Simulation summary

Crystal & System & Method & Remark & pre-modification mean ICOHP of the Mo-Mo back bonds that survive, at surface Mo that becomes bonded to 1 added N [eV] & avg. ICOHP (Mo–Mo back bonds, intact), after modification, surface Mo bound to 1 added N [eV] \\
\hline
N-covered Mo(110) at a coverage of 3.6 N atoms/nm², starting from the clean surface & 0.84 nm² supercell & r²SCAN+rVV10 & from a provisional projection & -2.27 & -2.02 \\